Calculated properties

Formula & Space group & Theory & Reflectance at 450 nm [%] & Reflectance at 550 nm [%] & Reflectance at 633 nm [%] & Reflectance at 650 nm [%] \\
\hline
KCoOsP$_2$ & I$\bar{4}$m2 & r2SCAN meta-GGA & 43 & 45 & 41 & 42 \\
Fe$_4$Ni$_5$ & I4/mmm & r2SCAN meta-GGA & 63 & 61 & 61 & 61 \\
Ca$_3$ScPd$_4$ & P4/mmm & r2SCAN meta-GGA & 44 & 61 & 71 & 72 \\
TaV$_5$S$_2$ & Immm & r2SCAN meta-GGA & 56 & 55 & 54 & 54 \\
Sc$_2$Pd$_9$Pt & P4/mmm & r2SCAN meta-GGA & 58 & 54 & 47 & 48 \\
Au9Ga2Bi & P6/mmm & r2SCAN meta-GGA & 64 & 69 & 75 & 75 \\
LaTeS & P4/nmm & r2SCAN+rVV10 & 20 & 38 & 48 & 49 \\
LaScCu₁₀ & Pmmm & r2SCAN meta-GGA & 48 & 52 & 57 & 59 \\
SrCdGe & Pnma & r2SCAN meta-GGA & 59 & 56 & 51 & 52 \\
V4Fe & C2/m & r2SCAN meta-GGA & 55 & 58 & 61 & 61 \\
YRu$_4$B$_4$ & I4$_1$/acd & r2SCAN meta-GGA & 53 & 56 & 57 & 57 \\
MgZr$_6$In & Pm$\bar{3}$ & r2SCAN meta-GGA & 63 & 63 & 65 & 66 \\
Sc$_4$PdCu$_2$Ag & R$\bar{3}$m & r2SCAN meta-GGA & 28 & 37 & 52 & 54 \\
Ca$_2$Zn$_2$Ga & C2/m & r2SCAN meta-GGA & 51 & 59 & 62 & 61 \\
YPt$_7$Ge$_2$ & I4/mmm & r2SCAN meta-GGA & 57 & 54 & 56 & 56 \\
SrRu$_4$Ge$_6$ & I$\bar{4}$2m & r2SCAN meta-GGA & 46 & 46 & 41 & 41 \\
Ca2ScPd4Ga3 & P-4m2 & r2SCAN meta-GGA & 48 & 60 & 61 & 61 \\
Cu$_4$GaSn & Cmcm & r2SCAN meta-GGA & 66 & 68 & 73 & 74 \\
NiRhCuIn & F$\bar{4}$3m & r2SCAN meta-GGA & 50 & 57 & 57 & 57 \\
Ba$_2$Au$_4$ZnGa$_3$ & P$\bar{4}$m2 & r2SCAN meta-GGA & 65 & 65 & 66 & 65 \\
ZrPtZn & Pnma & r2SCAN meta-GGA & 50 & 54 & 58 & 59 \\
Y$_2$Fe$_3$Ir & P6$_3$/mmc & r2SCAN meta-GGA & 52 & 50 & 57 & 58 \\
Mg$_5$Rh$_2$AgIn$_2$ & P4/mbm & r2SCAN meta-GGA & 59 & 65 & 69 & 69 \\
Sc2Ir5Ge & Pbam & r2SCAN meta-GGA & 57 & 53 & 51 & 51 \\